Simulation summary

At the r2SCAN level, a Ga atom (neighbours O at 1.85, 1.89 and 1.94 Å; H at 1.58 Å; nearest metal In at 3.22 Å; 1.58 Å from the defect) at an O vacancy holding one H (charge +1; as H on metal; the missing O was bonded to 1 In and 2 Ga; nearest metals Ga at 1.9 Å, Ga at 2.5 Å, In at 2.6 Å, In at 2.9 Å and Ga at 3.6 Å) in a-InGaO (In:Ga = 2:1) (remark: not checked against measurements; a learned potential made the glass; without the cell's charged background, about 0.2 eV higher per unit of positive charge; with the core hole its sign may differ) shows an initial-state Ga 1s core-level binding energy shift relative to the Ga average in the defect-free film of 0.29 eV and an initial-state Ga 1s core-level binding energy shift relative to the same atom in the defect-free structure of 0.11 eV.